Calculations on La2GaSi in No. 26 with PBEsol yield a computed VBM–CBM gap of 0.00 eV.
With MACE-MPA-0 (machine-learned potential), we obtain for Li3EuBi2S6 in No. 12 a lowest optical phonon frequency at Γ (imaginary shown as negative) of 46.62 cm⁻¹.
With r2SCAN, we obtain for K3NaTe2 in No. 115 an average electron effective mass of 0.30 m_0.
With r2SCAN, we obtain for Ca6S5Se in No. 12 (at 2 GPa) a volume per atom of 22.9 Å³ per atom.
Calculations on KVBr6 in No. 12 with PET-OMat-S (machine-learned potential) yield a Voigt–Reuss–Hill shear modulus of 1.76 GPa, an E_Hill of 4.73 GPa, a Hill-averaged Poisson ratio of 0.343, an aggregate compressional wave velocity V_P of 1.513 km/s, a polycrystalline shear wave velocity of 0.739 km/s and a Debye characteristic temperature from elastic data of 74.40 K.
Calculations on Sr3W2O9 in No. 166 with MACE-MPA-0+D3(BJ) (machine-learned potential) yield a volume per atom of 13.2 Å³ per atom.
Calculations on hafnium lead carbide (Hf2PbC) in No. 194 with SevenNet-0 (machine-learned potential) yield a lowest optical phonon frequency at Γ (imaginary shown as negative) of 30.43 cm⁻¹.
Calculations on AgCuC2 in No. 12 with PBEsol yield a compression modulus of 160 GPa.